tantalum nitride (I4_1md, No. 109), ε_biax = +2.4% in the (001) plane, all other strains zero by SevenNet-l3i5 (machine-learned potential) -> E_strained − E_unstrained 31.51 meV per atom, average in-plane stress (tensile positive) 18.45 GPa
intermetallic Pt3Li2 (P-3m1, No. 164) by r2SCAN+SOC -> density of states N(E) averaged over approximately E_F ± 0.2 eV 0.356 states/eV per atom
Mo2Ru2CoIrSi6 (Fmm2, No. 42), shear strain of +1.2% between the [010] and [001] directions by GGA-PBEsol -> calculated energy band gap 0.00 eV
intermetallic Pd4AgAu3 (R-3m, No. 166) by r²SCAN -> calculated energy band gap 0.00 eV
LuBiV2O8 (I-4) by HSE -> calculated minimum direct band gap 3.840 eV, VRH shear modulus G 58.93 GPa, E_VRH 156.3 GPa, elastic stiffness coefficient c11 245.0 GPa, elastic stiffness coefficient c12 127.2 GPa, elastic stiffness coefficient c13 103.5 GPa
paratellurite (tellurium dioxide), (110)-plane biaxial strain: -3% by r²SCAN -> E_strained − E_unstrained 11.98 meV per atom, average in-plane stress (tensile positive) -4.775 GPa
intermetallic MgZrAuAg (F-43m, No. 216) by r²SCAN -> formation energy from the elements -0.41 eV atom⁻¹
Al4GeAs2Se (I-42m, No. 121) by GW (G₀W₀@HSE06) -> calculated energy band gap 2.15 eV